{"compound": "cubic strontium difluoride (SrF2)", "space_group": "Fm-3m, cubic", "system": "cleavage along the (110) plane, C1 (fluorite) structure, split between adjacent atomic planes spaced 2.05 Å, Sr and F in the top layer of each half", "method": "r2SCAN+rVV10 on r2SCAN geometries", "remark": "not checked against measurements", "relaxed work of separation (both faces together, in the 1×1 cell) [J/m²]": 1.495, "rigid work of separation (both faces together, unrelaxed) [J/m²]": 1.677, "peak traction (in rigid separation, estimated at r2SCAN's peak opening) [GPa]": 10.9}
{"compound": "hexagonal zinc(II) oxide (ZnO)", "space_group": "P63mc, hexagonal", "system": "cleavage along the (0001) plane, wurtzite structure, stepped cleavage in a 6.48 × 6.48 Å surface cell at 60°", "method": "r2SCAN+rVV10 on r2SCAN geometries", "remark": "not checked against measurements; may depend on the slab's thickness", "relaxed work of separation (both faces together, for the lowest structure found in r2SCAN) [J/m²]": 3.45}